Simulation summary

formula  symmetry  case  measured  theory  remark  calculated E_g [eV]
Ta3N5  Imm2, No. 44  (001) biaxial strain, ε = +3%  -  PBE  -  1.28
Ti3Mn3InBi  Amm2  -  -  PBEsol  doubtful  0.00
SrPbZr2O6  I-42m  +3% biaxial strain in the (001) plane, other dimensions held  -  HSE03  -  4.26
RbLiIBr  R3m  -  -  B3LYP  -  5.02
MoZrN2  P-6m2, No. 187  -0.5% [1-100] uniaxial strain  -  PBE  -  0.00
zinc blende CuCl  F-43m, No. 216  uniaxially strained by +4.5% along [110], zero transverse strain  unstrained CuCl (zincblende, F-43m): band gap 3.43 eV (4.2 K, direct)  GW (G₀W₀@PBE)  -  1.37
ZrOSe  P2_13, No. 198  -  -  optB88-vdW  -  1.97
TiCoF6  Fm-3m, No. 225  (001) biaxial strain, ε = -3%  -  HSE06  not the ground state  3.03
B3 BeSe  -  -  band gap 4.0 eV  PBE  -  2.67
TeBr2  P42/mnm  -  -  HSE06  -  1.48
SnNiRhMn  F-43m, No. 216  (111) biaxial strain, ε_∥ = +3%, ε_⊥ = 0  -  PBEsol  -  0.00
IrNi2Si6  Immm  -  -  PBE  -  0.00
BaSb2O6  P-31m, No. 162  (0001) biaxial strain, ε = +2.4%  -  PW91  -  2.04
SnGe2Si3N8  C2, No. 5  -  -  rSCAN  -  2.85
AlP  R-3m, No. 166  lattice fixed to that of GaP  unstrained AlP (F-43m): band gap 2.45 eV (300 K, indirect)  HSE06@PBE  -  1.19
LuLaMgS4  I4mm, No. 107  -  -  HSE06@PBE  -  2.88
Ti2CO2  I-4m2, No. 119  pressure: 3 GPa  -  GLLB-SC  -  1.81
RuBiO3  R3c, No. 161  +2.4% [0001] uniaxial strain  -  TPSS  -  0.00
GaInS2  P-6m2, No. 187  pressure: 2 GPa  -  GW (G₀W₀@PBE)  -  1.83
HfZrTa2Te8  P2/m  -2.4% uniaxial strain along [010]  -  PBE+D3(BJ)  -  0.00
GaKSSe  -  ultrathin sheet  -  HSEsol  -  0.00
AlGa5As5Sb  P3m1, No. 156  -  -  HSE03  -  0.30
RuMo  P-6m2  on the lattice of RuIr  unstrained Mo0.5Ru0.5 (alloy): band gap 0 eV (a metal, no gap)  PBEsol  -  0.00
Hf2SrPbO6  P4/mmm, No. 123  lattice fixed to that of BaSrHf2O6  -  PBE  -  3.23
Ga2In6Te7S  Amm2, No. 38  +1% [100] uniaxial strain  -  r2SCAN+rVV10  doubtful: the gap is so narrow that the bands may be crossed or inverted  0.12
ZrCl4  P2/c, No. 13  pressure: 8 GPa  -  PBE+D3(BJ)  -  2.87
TaC  P6_3mc, No. 186  -  -  PBE  -  0.00
SnSi2O6  C2, No. 5  -  -  RPBE  -  3.01
PtLi2H4  I4/mmm, No. 139  -  -  HSE06  -  2.84
TiSi  Cmmm, No. 65  (010) biaxial strain, ε = +3%  unstrained TiSi (Pnma): band gap 0 eV (metallic, no gap)  r2SCAN  -  0.00
TlAgSe2  R-3m, No. 166  -  TlAgSe2 (phase not stated): band gap 0.72 eV  vdW-DF-cx  -  0.00
W2TaZrSi8  C222, No. 21  -3% [100] uniaxial strain  -  PBE+SOC  -  0.00